[r2SCAN+rVV10] Si(110), with one H on each top Si atom, etch step (*Si)SiCl3 → *SiCl + SiCl2(g) (SiCl2 leaving; once the site has reacted with 2 HCl), 1.25 nm² cell (remark: its k-points omit Γ, so the gap may be too wide; may include the relief of strain in an etched pit): calculated electronic band gap of the thin slab model at the end of the step, including surface states, with any evolved gas removed = 2.11 eV
[RPBE-D3//r2SCAN+rVV10] MeSH adsorbed on bare Cu2O(111), coverage 0.81 per nm², intact (remark: not checked against measurements): ΔE_ads (negative means binding) = -1.59 eV
[r2SCAN-D4//ωB97X-D3(BJ)] fragmentation of gaseous VO(OH)3 into VO(OH)2 and OH⁻ upon electron capture (remark: not checked against measurements): thermochemical reaction threshold ΔE(0 K) = 2.69 eV
[r2SCAN+rVV10] a-Al2O3 (7.2 OH/nm²), inhibitor layer of hexamethyldisilazane (bound by SiMe3(NHSiMe3) + H* → SiC3H9* + SiC3H11N), 1.11 nm² cell, 0.9 molecules per nm² (remark: one patch of a glass that a learned potential made; the slab has a lower form; this layer may not form): A_vdW/A_surface, with A_vdW the area covered by the molecules' van der Waals spheres = 0.26, largest gap diameter = 8.3 angstrom, mean height of the topmost atoms of the molecules above the surface = 3.9 angstrom
[binary-encounter-Bethe (BEB) theory on Hartree-Fock orbitals with an ωB97M-V threshold] gaseous HfF3(NMe2), name: (dimethylamido)trifluorohafnium (remark: not checked against measurements; Hartree-Fock's electronic state may differ from DFT's): total electron-impact ionization cross section at 70 eV = 12.7 Å², total electron-impact ionization cross section at 100 eV = 13.1 Å², total electron-impact ionization cross section at 200 eV = 11.3 Å², total electron-impact ionization cross section at 500 eV = 7.15 Å², total electron-impact ionization cross section at 1000 eV = 4.46 Å²
[LDA] parallel bilayer of SnS2 on H-MoTe2 in AbA AbC stacking, sites lettered from the bottom, anions in capitals, strained to a common lattice (remark: not checked against measurements; rough, as the gap is nearly or fully closed): energy with respect to AbA BcA stacking = 98.17 meV per unit cell, d_int (distance between the layers' facing atomic planes) = 3.809 angstrom, electrostatic potential offset between vacuum plateaus (top minus bottom) = -121.4 mV
[transition-state theory on HSE06-D3(BJ)//r2SCAN+rVV10] amorphous Si3N4 film surface with NH2 and NH site densities of 4.3 and 4.3 nm⁻², respectively, reaction [C3H4F3S]* + MoCl5 → Cl* + [C3H4F3S]MoCl4 at a full inhibitor layer of CF3C2H4SH (bound by CF3C2H4SH + NH2* → C3H4SF3* + NH3; 3.4 per nm²), less one molecule per cell,, 1.16 nm² cell, gas at 10 Pa (remark: not checked against measurements; its edge-sharing tetrahedra may be unusually reactive; one patch of a glass that a learned potential made; the reference layer relaxed to a lower form; the slab has a lower form; with estimated vibrations): common logarithm of the forward reaction rate coefficient (per second, from the adsorbed state) at 400 °C = 4.0
[r2SCAN+rVV10] substrate-free ZrO2 film with a thickness of 8 cation layers, cut parallel to the (101) plane of the polar Pca21 crystal, polar axis c, with 1 H2O taken up on each face and 1 × (H⁺ taken off on the positive face and H⁺ added on the negative face) per 37 Å² cell (remark: not checked against measurements): mean cation–anion bond length in cation layer 1 (numbered from the positively polarized face) = 2.085 angstrom, mean cation–anion bond length in cation layer 2 (numbered from the positively polarized face) = 2.175 angstrom, mean cation–anion bond length in cation layer 3 (numbered from the positively polarized face) = 2.160 angstrom, mean cation–anion bond length in cation layer 4 (numbered from the positively polarized face) = 2.150 angstrom, mean cation–anion bond length in cation layer 5 (numbered from the positively polarized face) = 2.149 angstrom, mean cation–anion bond length in cation layer 6 (numbered from the positively polarized face) = 2.148 angstrom